[r2SCAN+rVV10] BaLaAuS3 (Cmcm): electron effective mass for density of states calculations = 1.2 m_e, conduction-band effective DOS at 300 K = 3.3e+19 per cm³, splitting between the lowest and second-lowest conduction bands = 0.12 eV, hole eff. mass = 0.95 m_e, hole DOS effective mass = 0.99 m_e, hole effective density of states (Nv) at 300 K = 2.5e+19 per cm³